With RPBE, we obtain for an ordered alloy with sulfur at a site fraction x = 1/16 on the germanium sublattice of Ge (germanium) (Fd-3m, cubic) (charge-neutral Ge15S cell with F-43m symmetry, sheared on the (111) plane in the [11-2] direction, remaining stresses relaxed to zero) a τ_true(γ = 21%) of 3.30 GPa, a τ_true(γ = 24.5%) of 3.46 GPa, a τ_true(γ = 26.5%) of 3.50 GPa, a τ_true(γ = 28%) of 3.48 GPa, a τ_true(γ = 29.8%) of 3.38 GPa and a τ_true(γ = 31.5%) of 3.12 GPa. With r²SCAN on r²SCAN+rVV10 geometries, we obtain for a Cl atom (bonded to Zn of the surface; accepting 2 H bonds from S) of reacted HCl (split into Cl (on Zn) and H (on S)) on zinc-blende ZnS(110) with one H2S per outermost Zn, two thirds intact and one third as SH + H (surface concentration Γ = 0.82 nm⁻²) (remark: the surface is metastable, as it has a lower form; other products may be lower) a Q_Bader of Cl (ground state) of -0.67 e, a final-state partial charge on Cl from Bader analysis, including the charge of the core hole of 0.03 e and a change in adsorbate Bader electron population from the ground state to the core-hole state (overestimates electron transfer) of 0.31. Calculations on fluorine substituting for oxygen in amorphous indium gallium zinc oxide (In:Ga:Zn = 2:1:1) (4-fold O site, pre-defect distances 1.99/2.02 Å to Zn and 2.15/2.17 Å to In) with r2SCAN (remark: a learned potential made the glass; not checked against measurements; one site in one model) yield a Fermi level, counted upwards from the conduction band minimum, at which the ion takes two electrons and parts into a neutral O vacancy and a distant ion (charge +1) of 0.90 eV. Calculations on mercury incorporated on the tin sublattice (Hg_Sn) in rutile stannic oxide (+1 charge state, S = 1/2, approximate C2h symmetry) with r²SCAN on HSE06 geometries yield a combined contribution of all mercury atoms to the net spin magnetisation of 0.17 electrons, a combined contribution of all oxygen atoms to the net spin magnetisation of 0.84 electrons and a combined contribution of all tin atoms to the net spin magnetisation of -0.01 electrons. Calculations on oxygen vacancy in amorphous In–Ga–Zn–O (In:Ga:Zn = 3:2:1) (averaged over sites) with HISS (remark: a learned potential made the glass; not checked against measurements; some of its traps are shallow in r2SCAN, and may ionise in a larger cell; at some sites another trap is over 1 eV lower) yield a CTL (+2/0) depth from the CBM, including any downhill hop at each charge of -0.19 eV. Calculations on the ligand transfer F* + Si(CH3)3(NMe2) → NMe2* + SiF(CH3)3, which hands NMe2 to a top Hf atom (originally bonded to 6 F) on HfF4(100) (1.52 nm² slab cell) with HSE06-D3(BJ)//r²SCAN+rVV10 (remark: r2SCAN+rVV10 missed its lab check on barriers; a lower path may exist) yield a barrier height measured from the adsorbed state of 1.40 eV, a relative energy of the transition state, with the separated reactants as zero of -0.24 eV, an E_a,rev (from the adsorbed products) of 0.87 eV and a largest cumulative energy rise from any state to a later one on the reaction and desorption pathway of 1.40 eV. Calculations on the nitrogen–phosphorus complex (N_O–P_Si) in hafnon (hafnium orthosilicate) (charge state 0, Cs symmetry) with r2SCAN yield a N–P bond length at the defect of 1.553 Å and a total spin magnetic moment of 0 μ_B. Calculations on the silicon–vacancy complex (Si_B–V_N) in h-boron nitride (P6_3/mmc, hexagonal) (at the measured lattice, charge +1, spin 1/2, about C2 symmetry, nucleus: B with 3 N at 1.42 to 1.45 Å, 2.48 Å from the atom with the most spin, mean of 2 alike) with HSE06 (remark: in a test radical the isotropic part was over 25% off the all-electron value) yield a boron-11 hyperfine tensor eigenvalue closest to zero of 5.95 MHz, a boron-11 HFC principal value (second largest in magnitude) of 6.70 MHz, a ¹¹B hyperfine tensor eigenvalue of largest magnitude of 9.80 MHz and a core-polarization contribution to the ¹¹B isotropic hyperfine coupling constant of -0.29 MHz. Calculations on gaseous W(CO)4(N2) (name: tetracarbonyl(dinitrogen)tungsten) with binary-encounter-Bethe (BEB) theory on G0W0 levels//ωB97X-D3(BJ) (remark: not checked against measurements) yield a total cross section for ionization by electron impact at 50 eV of 19.6 Å², a total cross section for ionization by electron impact at 70 eV of 21.3 Å², a total cross section for ionization by electron impact at 100 eV of 21.3 Å², a total cross section for ionization by electron impact at 200 eV of 17.8 Å², a total cross section for ionization by electron impact at 500 eV of 10.9 Å² and a total cross section for ionization by electron impact at 1000 eV of 6.70 Å². Calculations on the hafnium–vacancy complex (Hf_Al–V_Al) in alpha-aluminium oxide (lowest-energy configuration for each charge state) with HSE06 (remark: the supercell may bias an open shell's anisotropy; not checked against measurements) yield a thermodynamic transition level ε(0/-1) relative to the valence band maximum at a hydrostatic volumetric strain of -1.5% of 1.552 eV, a thermodynamic transition level ε(0/-1) relative to the valence band maximum at a hydrostatic volumetric strain of +1.5% of 1.543 eV, an ε(0/-1) − E_VBM at -2% biaxial (001) strain of 1.502 eV, an ε(0/-1) − E_VBM at +2% biaxial (001) strain of 1.420 eV, an ε(0/-1) − E_VBM for the lowest-energy orientation under [100] uniaxial stress at -1% strain of 1.523 eV and an ε(0/-1) − E_VBM for the lowest-energy orientation under [100] uniaxial stress at +1% strain of 1.526 eV. With HSE06 ΔSCF on r²SCAN+rVV10 geometries, we obtain for a C atom (in C2H6Al; bonded to 3 H and Al; one of 2 alike) of reacted AlMe3 (split into C2H7AlO (with OH from the slab, with no bond to the surface) and CH3 (on Si)) on dimer-reconstructed Si0.5Ge0.5(100) bearing OH on Si and H on Ge in all dimers, in an alternating left-right pattern along the row (surface concentration Γ = 0.82 nm⁻²) (remark: its lab check passed, but had no case like this; one random arrangement of the alloy; other products may be lower) a C 1s binding energy (referenced to the vacuum level of the adsorbate-free surface, calibrated to one measured line) of 288.19 eV. With HSE06, we obtain for the oxygen–hydrogen complex (O_P–H_i) in zinc-blende indium(III) phosphide (F-43m, cubic) (charge +1, spin 1/2, about C3v symmetry, nucleus: P with 4 In at 2.55 to 2.56 Å, 8.11 Å from the atom with the most spin, mean of 3 alike) (remark: this charge is never the stable one; the isotropic part lacks core polarization) an A_iso(³¹P) of 29.2 MHz and a ³¹P anisotropic hyperfine coupling constant b (A∥ = a + 2b) of 4.53 MHz. With HISS, we obtain for one H captured at an O vacancy in the amorphous phase of In2O3 (cells of 150 atoms) (mean over sites, Fermi level at the conduction band minimum, against ½O2 and ½H2) (remark: a learned potential made the glass; not checked against measurements) a charged-state formation energy (q = +1) of 2.90 eV. With r2SCAN, we obtain for a Zn atom (bonded to 4 O; to 5 O without the defect; 2.47 Å from the defect) at an O vacancy holding one H (charge +1; as H on metal; the missing O was bonded to 3 In and 1 Zn; nearest metals In at 2.2 Å, In at 2.5 Å, Zn at 2.5 Å, In at 2.5 Å and In at 3.0 Å) in amorphous indium gallium zinc oxide with an atomic ratio of In:Ga:Zn = 1:3:6 (remark: not checked against measurements; a learned potential made the glass; without the cell's charged background, about 0.2 eV higher per unit of positive charge; with the core hole its sign may differ) a Zn 1s binding energy shift without final-state effects, relative to the Zn average in the defect-free film of 0.48 eV and an initial-state Zn 1s core-level binding energy shift relative to the same atom in the defect-free structure of 0.28 eV. Calculations on the reaction SiI* + H* → HI* + Si* on Co/Si-terminated CoSi2(110) with harmonic transition-state theory on RPBE//rev-vdW-DF2 (remark: only an estimate, as no saddle converged) yield a log10 of the site-normalized forward rate constant in s⁻¹ at unit coverages, 200 °C of -3.0, a log10 of the site-normalized forward rate constant in s⁻¹ at unit coverages, 300 °C of -0.2, a log10 of the site-normalized forward rate constant in s⁻¹ at unit coverages, 400 °C of 1.9 and a base-10 logarithm of the per-site reverse rate constant in s⁻¹ at 300 °C and unit coverages of 10.9. Calculations on the band of the bend of CH bonded to two C and Ru (mixed with the C-C stretch of CH bonded to two C and Ru; the 3rd highest in wavenumber of 4 such; 3 modes per cell) at the reacting site after the step N-H* + Ru(EtCp)(dmpd) → N-Ru(EtCp)* + Hdmpd (dmpd = 2,4-dimethylpentadienyl) on β-Si3N4(0001) with surface densities of 6.0 nm⁻² for NH2 and 6.0 nm⁻² for NH (1.5 nm² per periodic cell) with rev-vdW-DF2 (remark: such values missed their lab check in r2SCAN+rVV10; the product may have lower forms) yield an intensity-weighted band center in the harmonic approximation of 998 cm⁻¹. With LAK on r²SCAN geometries, we obtain for an O atom (bonded to 3 Ga; 3.67 Å from the defect) at an O vacancy (charge +2; the missing O was bonded to 3 Ga; nearest metals Ga at 1.9 Å, Ga at 1.9 Å, Ga at 2.0 Å, Ga at 3.1 Å and Ga at 3.2 Å) in amorphous Ga2O3 (remark: such values missed their lab check; a learned potential made the glass) a ¹⁷O quadrupole coupling C_Q (eQV_zz/h) of 5.62 MHz. With HSE06, we obtain for Al on Si's site next to Hf on Si's site in α-quartz SiO2 (P3221) (charge 0, spin 1/2, about C1 symmetry, nucleus: Si with 4 O at 1.60 to 1.62 Å, 4.75 Å from the atom with the most spin) (remark: HSE06, which gave the structure, may spread the hole too far; the isotropic part lacks core polarization) an isotropic hyperfine interaction with the ²⁹Si nucleus of 0.60 MHz and an anisotropic ²⁹Si hyperfine constant b (A∥ = a + 2b) of -0.13 MHz. With harmonic transition-state theory on RPBE//rev-vdW-DF2, we obtain for the reaction HCN* → CH* + N* on Si-terminated TaSi2(10-12) precovered with 7.9 Si per nm² (1.53 nm² cell) a log10 of the forward rate coefficient in s⁻¹ at 200 °C of 0.7, a log10 of the forward rate coefficient in s⁻¹ at 300 °C of 2.9, a log10 of the forward rate coefficient in s⁻¹ at 400 °C of 4.4 and a log10 γ at 300 °C, γ = reaction probability per gas-surface collision of -8.2. Calculations on the reaction Ni(CH2CHCH2)(Cp)* → Ni(Cp)* + CH2CHCH2* on Ni-terminated δ-Ni2Si(100) (axes b < a < c) precovered with 4.8 I per nm² (1.05 nm² cell) with harmonic transition-state theory on r²SCAN+rVV10//rev-vdW-DF2 (remark: the same calculation in rev-vdW-DF2 missed its lab check on clean surfaces' barriers; a lower path may have been missed; DFT didn't follow the whole path; may be too fast, as any rise to the separated fragments isn't counted) yield a log10 of the forward rate coefficient in s⁻¹ at 200 °C of 2.1, a log10 of the forward rate coefficient in s⁻¹ at 300 °C of 3.8, a log10 of the forward rate coefficient in s⁻¹ at 400 °C of 5.0 and a common logarithm of the reaction probability per surface collision from the gas phase at 300 °C, layer blocking not included of -5.7. With DD-PBE0 on HSE06 geometries, we obtain for C on N's site next to Si on Al's site in wurtzite AlN (P63mc) (charge +1, spin 1/2, about Cs symmetry) a combined contribution of all aluminum atoms to the net spin magnetisation of 0.12 electrons, a combined contribution of all carbon atoms to the net spin magnetisation of 0.61 electrons, a combined contribution of all nitrogen atoms to the net spin magnetisation of 0.27 electrons and a combined contribution of all silicon atoms to the net spin magnetisation of 0.01 electrons. Calculations on monolayer MoS2 + 5.7 H/nm² adsorbed (1.40 nm² slab cell) with RPBE//r²SCAN+rVV10 (remark: a rebuilt layer, which a real surface needn't reach; its electronic state is in doubt) yield a surface-modification-induced change in vacuum level relative to the electrostatic potential at the slab center of -0.32 eV. With PBEsol on r²SCAN geometries, we obtain for an extra nickel atom in CH2-bridged organosilicate glass (SiCOH) with a CH2 bridge fraction of 0.25 (q = +1, mean over supercells) (remark: not checked against measurements; the glass is a bond-switching model; an electronic state is unsure) an energy barrier to migrate 10 Å from the most stable site of 0.92 eV. With HSE06 + transition-state theory with r²SCAN prefactors, we obtain for interstitial H in amorphous In-W oxide (In:W = 5:1) (165-atom sample no. 3) (remark: a learned potential made the glass; the activation energy is too high, to judge by measurements on In-Ga-Zn oxides) a log₁₀(D / cm² s⁻¹) in charge state +1 at 100 °C of -16.8, a log₁₀(D / cm² s⁻¹) in charge state +1 at 200 °C of -13.5, a log₁₀(D / cm² s⁻¹) in charge state +1 at 300 °C of -11.5 and a log₁₀(D / cm² s⁻¹) in charge state +1 at 400 °C of -10.1.